crystal, case, method, remark, result
"fully NH-covered TiN(111), with NH on the N sites that continue the bulk lattice", "surface Ti atom (bonded to 3 N, and to 2 O of the adsorbate; 0.9 Å above the adsorbate-free surface's top heavy atom) beside intact adsorbed RuO4, θ = 1.08 nm⁻²", r2SCAN ΔSCF on r2SCAN+rVV10 geometries, "its lab check passed, but had no case like this; an idealized termination; its calibration, in a metal, may not carry over; a bond of the surface opens", "Ti 2p3/2 binding energy (referenced to the Fermi level, calibrated to one measured line) 455.74 eV"
"o-ZrO2 (Pca2₁, polar) with 3.12% of O sites vacant and uncompensated", "in its most stable orientation for a coherent match to the (111) plane of the polar polymorph under -2% biaxial strain, Zr32O62 supercell", LDA, not checked against measurements, "shortest pseudocubic lattice parameter 4.971 Å; b_pc (a_pc ≤ b_pc ≤ c_pc) 4.981 Å; max(a_pc, b_pc, c_pc) 5.164 Å"